## Al1 Co2 Lu2 (Fdd2)
PBE results
largest on-site spin moment: 0.000 μ_B

## L12 AuAg3 (Pm-3m)
EAM (force field) results
K0: 113 GPa

## As1 Fe4 P1 (P4mm), +2.4% biaxial strain in the (001) plane, other dimensions held
PBEsol results
net magnetization: 0.00 μB/atom

## 3R-MoS2
HSE06@PBE results
calculated minimum vertical band gap: 2.433 eV

## Br2 Pb1 (P4_2/mnm), +1% biaxial strain in the (001) plane
PBEsol results
hole conductivity effective mass (directional harmonic mean): 0.816 m0
elastic strain energy: 0.655 meV atom⁻¹
mean in-plane stress (negative in compression): 0.300 GPa

## Al4PN3 (P-43m)
LDA results
E_f: -1.20 eV/atom

## Ag1 Br1 Cl1 Li1 (P3m1), +3% biaxial strain in the (10-10) plane
PET-OMAD-S (machine-learned potential) results
mean atomic volume: 25.0 A^3/atom

## As2 Co1 Cr1 (Pmc2_1)
MACE-MPA-0 (machine-learned potential) results
remark: without LO-TO splitting
maximum zone-center phonon frequency (no LO-TO splitting): 234 cm^-1